Computed values

[r2SCAN meta-GGA] zirconium (Zr) in R-3m: product of resistivity and electron mean free path along the least favourable axis = 13.9 ×10⁻¹⁶ Ω m²
[r2SCAN meta-GGA] BiHo5Ni2 in I4/mcm: product of resistivity and electron mean free path along the least favourable axis = 30.0 ×10⁻¹⁶ Ω m²
[r2SCAN meta-GGA] FePd5V2 in Pbam: product of resistivity and electron mean free path along the least favourable axis = 26.1 ×10⁻¹⁶ Ω m², degree of transport spin polarisation = -35 %
[r2SCAN meta-GGA] IrNi6Zn2 in C2/m: product of resistivity and electron mean free path along the least favourable axis = 19.7 ×10⁻¹⁶ Ω m²
[r2SCAN+rVV10] Ca3Ni in Cmcm: product of resistivity and electron mean free path along the least favourable axis = 44.7 ×10⁻¹⁶ Ω m²
[r2SCAN meta-GGA] LaPt3Si in P4mm: product of resistivity and electron mean free path along the least favourable axis = 15.4 ×10⁻¹⁶ Ω m²
[r2SCAN meta-GGA] NPtV2 in P6_3/mmc: product of resistivity and electron mean free path along the least favourable axis = 12.0 ×10⁻¹⁶ Ω m²
[r2SCAN meta-GGA] CaNiSi in P2_1/c: product of resistivity and electron mean free path along the least favourable axis = 51.4 ×10⁻¹⁶ Ω m²
[r2SCAN meta-GGA] MgSr6Zn5 in Cmmm: product of resistivity and electron mean free path along the least favourable axis = 17.8 ×10⁻¹⁶ Ω m²
[r2SCAN meta-GGA] K2Al(IO3)6 in R-3: product of resistivity and electron mean free path along the least favourable axis = 285 ×10⁻¹⁶ Ω m², degree of transport spin polarisation = -70 %
[r2SCAN meta-GGA] Ga2TeY2 in R-3m: product of resistivity and electron mean free path along the least favourable axis = 52.1 ×10⁻¹⁶ Ω m²
[r2SCAN meta-GGA] C6Ca in P6_3/mmc: product of resistivity and electron mean free path along the least favourable axis = 30.3 ×10⁻¹⁶ Ω m²